Task: estimate the CCSD(T)//PBE0-D3(BJ) result for the gas-phase reaction Bi(OEt)3 → BiH(OEt)2 + MeCHO (remark: not checked against measurements).
Answer: ΔrH(298 K) 106.0 kJ/mol

Task: estimate the r²SCAN+rVV10 result for a surface Si atom (bonded to 3 Si, and to Cl of the adsorbate; 0.3 Å below the adsorbate-free surface's top heavy atom) beside reacted SiMeCl3 (split into CH3Cl2Si (on Si) and Cl (on Si)) on bare Si(100) in the p(2×2) buckled-dimer reconstruction (coverage 0.85 per nm²) (remark: other products may be lower).
Answer: d_min(Si–Si) 2.36 angstrom, maximum Si–Si bond length 2.41 angstrom and surface–adsorbate Si–Cl bond length 2.09 angstrom

Q: What does PBE0-D3(BJ)/SMD//B3LYP-D4 give for the reaction in which Br₂ in water oxidizes the germanium–sulfur bond of the GeS₂ model cluster GeH₂(OH)-SGeH₃ (3 further explicit waters, etchant at 1 mol/L, multistep oxidation) (remark: this method missed its lab check; the change with temperature is unreliable; the vibrations don't confirm a saddle; B3LYP-D4 and ωB97M-V disagree, so the saddle may be misplaced)?
A: The log10 of the Eyring rate constant per bond (s⁻¹) at 80 °C and 1 M etchant is 7.3.

Q: What does optB88-vdW//r²SCAN+rVV10 give for the reaction Ru(tmm)(CO)3 → Ru(tmm)(CO)2* + CO (Ru(tmm)(CO)3 = tricarbonyl(trimethylenemethane)ruthenium) at a full inhibitor layer of butylphosphonic acid (bound by BuPO3H2 + OH* → PC4H10O3* + H2O; 4.5 per nm²) on hydroxylated monoclinic ZrO2(-111), with 4.5 bridging OH per nm² (1.33 nm² cell) (remark: not checked against measurements; a surface atom is drawn up, over an unknown barrier; from a constrained structure, not a true saddle; the reference layer relaxed to a lower form)?
A: The apparent barrier (transition state vs. separated reactants) is 8.06 eV, the barrier height measured from the adsorbed state is 8.86 eV and the transition-state destabilization by the inhibitor (positive if raised), inhibited minus uninhibited surface at their respective best sites is 7.43 eV.

Q: What does transition-state theory on r²SCAN+rVV10 give for tricarbonyl(trimethylenemethane)ruthenium adsorbed on a full inhibitor layer of dichlorodimethylsilane (bound by SiMe2Cl2 + H* → SiC2H6Cl* + HCl; 2.6 per nm²) on amorphous Si₃N₄ with 4.3 NH₂ and 4.3 NH per 100 Å² of surface (1.16 nm² cell, gas at 10 Pa) (remark: not checked against measurements; one patch of a glass that a learned potential made; the slab has a lower form; with estimated vibrations)?
A: The log10 of the equilibrium fractional coverage by the intact molecule at 250 °C, ignoring reactions is -9.2.

Task: estimate the r²SCAN+rVV10 result for a CuInP2S6-type monolayer of CuInP2S6 at the transition state of uniform reversal with its dipole opposite to the polar form's (the polar form is taken with its dipole pointing up, in an applied vertical field D/ε0, positive upward, atoms held fixed) (remark: not checked against measurements).
Answer: energy relative to its polar form at 2 V/nm 265.89 meV per 10-atom cell

Q: What does HSE06 hybrid DFT give for Sb on Al's site in GaAl7N8 [Cm] (an ordered alloy, on the 4b site with 4 N neighbours at a mean 1.89 Å) (remark: a charge may not be stable)?
A: The ZPL (h⁺ capture at q = +1) is 3.12 eV, the relaxation energy E_rel (hole capture, initial charge +1) is 1.12 eV, the average phonon energy for hole capture in charge state +1 is 73 meV, the Huang–Rhys factor S (lower bound, hole capture, q = +1) is 15.4, the crossing-point barrier for nonradiative multiphonon hole capture by the center in charge state +1 is 0.89 eV and the peak emission energy E_em for hole capture at charge +1 (if radiative) is 2.00 eV.

Task: estimate the scalar-relativistic Hartree-Fock result for the K + Ge system (two neutral atoms in free space) (lowest electronic state found, relative to the separate atoms) (remark: not checked against measurements).
Answer: E_int at R = 1.1 Å 74.81 eV, E_int at R = 1.2 Å 51.13 eV, E_int at R = 1.3 Å 35.23 eV, E_int at R = 1.4 Å 24.64 eV, E_int at R = 1.5 Å 17.55 eV and E_int at R = 1.6 Å 12.74 eV

Q: What does rev-vdW-DF2 give for Ru(tmm)(CO) adsorbed on Ru(10-15) (tmm: trimethylenemethane)?
A: The net charge of the adsorbed species by Bader analysis is -0.54 e, the work function change upon adsorption at one adsorbate per 1.35 nm² is -0.11 eV and the highest harmonic wavenumber of the adsorbate is 3062 cm^-1.

Task: estimate the r²SCAN-D4/SMD//B3LYP-D4 with 12 explicit outer waters result for the aqueous half-reaction [Ti(H2O)7]⁴⁺ + e⁻ ⇌ [Ti(H2O)6]³⁺ + H2O (remark: the method's mean absolute error on like measurements is 0.30 V).
Answer: E⁰ vs. standard hydrogen electrode 0.58 V

Q: What does ωB97X-D3(BJ) give for gaseous SeF5 (name: selenium pentafluoride)?
A: The center-to-ligand d_min(Se–F) is 1.675 angstrom, the maximum Se–F distance (central atom to ligand) is 1.743 angstrom, the F-Se-F bond angle (min.) is 90 degrees and the max. bond angle F-Se-F is 178 degrees.

Task: estimate the rev-vdW-DF2 result for SiH₃ adlayer on Si-terminated Mo₅Si₃(110) (1.01 nm² cell).
Answer: Φ(θ = 1.0 nm⁻²) 4.89 eV, average Bader charge per adsorbate at a coverage of 1.0 nm⁻² -0.20 e, Φ(θ = 2.0 nm⁻²) 4.84 eV, average Bader charge per adsorbate at a coverage of 2.0 nm⁻² -0.19 e, Φ(θ = 3.0 nm⁻²) 4.79 eV and average Bader charge per adsorbate at a coverage of 3.0 nm⁻² -0.19 e